Computed values

Within DFT-r2SCAN, Mg3In2Si3O12 (Ia-3d) is found to have a mean atomic volume of 10.7 Å³ per atom.
CeZr2N4 (Pnma) was studied in DFT-r2SCAN, where its shear modulus equals 94 GPa and its elastic modulus equals 241 GPa.
The (001) surface of Ti4N5 (I4/m) was studied in DFT-r2SCAN (remark: on (001), N next to Ti, H to N), where its final-state energy for NH3 dissociation onto adjacent sites (r2SCAN) equals -0.55 eV.
Within DFT-r2SCAN, CoGe2 (Fm-3m) is found to have a net magnetic moment μ of 0.00 μ_B/atom.